Computed values

- Se for Si in plane 4 (site 2, with 2 Ge and 2 Si as neighbours) at a contact of amorphous Ti0.50(Si,Ge)0.50 on Si0.5Ge0.5, sample 13: PET-MAD (a learned potential, unrelaxed) segregation energy from the bulk -0.633 eV
- C in a void of the film (site 1, with no as neighbours) at a contact of amorphous Ti0.33Si0.67 on Si, sample 4: HSE06+SOC segregation energy from the bulk 0.756 eV, shift of the electron barrier -0.0948 eV
- Sb impurity on the Si site surrounded by 7 Ti and 3 Si (site 11) in the amorphous layer of an a-Ti$_{0.50}$(Si,Ge)0.50/Si$_{0.5}$Ge$_{0.5}$ contact (wide sample 3): r2SCAN (VASP, relaxed) segregation energy from the bulk -1.22 eV, shift of the electron barrier -0.0224 eV, volume added by the dopant 6.56 Å³
- amorphous Ti$_{0.50}$Ge$_{0.50}$ contact on Ge (sample 2) with S in place of the Ge atom at site 7 in the film (adjacent to 4 Ti and 1 Ge): r2SCAN (VASP, relaxed) segregation energy from the bulk -3.19 eV, shift of the electron barrier -0.0139 eV, volume added by the dopant -1.46 Å³
- In for Ge in plane 3 (site 4, with 2 Ge and 2 Si as neighbours) at a contact of amorphous Ti0.50(Si,Ge)0.50 on Si0.5Ge0.5, sample 9: r2SCAN (VASP, relaxed, spin orbit: False) segregation energy from the bulk -0.553 eV, shift of the electron barrier 0.504 eV, volume added by the dopant 3.74 Å³
- boron dopant replacing silicon at site 1 of atomic plane 2 (coordinated by 4 Si) at the interface between silicon and amorphous Ti$_{0.50}$Si$_{0.50}$, sample 23: r2SCAN (VASP, relaxed) segregation energy from the bulk -0.595 eV, shift of the electron barrier 0.170 eV, volume added by the dopant -9.98 Å³
- Sn for Si in the film (site 7, with 7 Ti and 2 Si as neighbours) at a contact of amorphous Ti0.62Si0.38 on Si, sample 4: r2SCAN (VASP, relaxed, spin orbit: False) segregation energy from the bulk 0.844 eV, shift of the electron barrier -0.072 eV, volume added by the dopant 8.69 Å³
- antimony dopant replacing silicon at site 1 of atomic plane 1 (coordinated by 4 Si) at the interface between silicon and amorphous Ti$_{0.50}$Si$_{0.50}$, sample 19: PET-MAD (a learned potential, unrelaxed) segregation energy from the bulk -0.0753 eV
- Si-site S at the junction of amorphous Ti$_{0.62}$Si$_{0.38}$ with Si (sample no. 1, layer 1, site no. 3, local environment: 2 Ti, 3 Si): PET-MAD (a learned potential, unrelaxed) segregation energy from the bulk -1.15 eV
- Al-doped a-Ti$_{0.50}$Si$_{0.50}$/Si contact (wide sample 6, dopant on Si site 5 in plane 1, coordination: 1 Ti + 4 Si): r2SCAN (VASP, relaxed) segregation energy from the bulk -1.14 eV, shift of the electron barrier 0.0693 eV, volume added by the dopant 7.85 Å³
- amorphous Ti$_{0.50}$Si$_{0.50}$ contact on Si (sample 15) with Ga in place of the Si atom at site 10 in the film (adjacent to 6 Ti and 2 Si): r2SCAN (our DFT code, on VASP's structure) segregation energy from the bulk -0.44 eV, shift of the electron barrier -0.0314 eV
- indium dopant replacing silicon at site 3 of atomic plane 3 (coordinated by 4 Si) at the interface between silicon and amorphous Ni$_{0.50}$Si$_{0.50}$, sample 4: r2SCAN (VASP, relaxed, spin orbit: False) segregation energy from the bulk -0.328 eV, shift of the electron barrier 0.311 eV, volume added by the dopant 6.91 Å³
- substitutional As at Ge site 5, coordinated by 7 Ti, on the amorphous side of the Ti$_{0.62}$(Si,Ge)0.38/Si$_{0.5}$Ge$_{0.5}$ interface (sample 2): PET-MAD (a learned potential, unrelaxed) segregation energy from the bulk -1.11 eV
- Se impurity with 2 titanium and 5 silicon neighbours in a cavity of the amorphous Ti$_{0.50}$Si$_{0.50}$ overlayer contacting the Si substrate (site 1 of wide sample 2): PET-MAD (a learned potential, unrelaxed) segregation energy from the bulk -1.11 eV
- Si-site In at the junction of amorphous Ti$_{0.50}$Si$_{0.50}$ with Si (sample no. 19, layer 2, site no. 4, local environment: 1 Ti, 4 Si): r2SCAN (VASP, relaxed, spin orbit: False) segregation energy from the bulk -1.14 eV, shift of the electron barrier 0.316 eV, volume added by the dopant 7.42 Å³
- antimony dopant replacing germanium at site 1 of atomic plane 5 (coordinated by 4 Ge) at the interface between germanium and amorphous Ti$_{0.50}$Ge$_{0.50}$, sample 1: r2SCAN (VASP, relaxed, k points: 4, spin orbit: False) segregation energy from the bulk -0.256 eV, shift of the electron barrier -0.756 eV, volume added by the dopant 9.33 Å³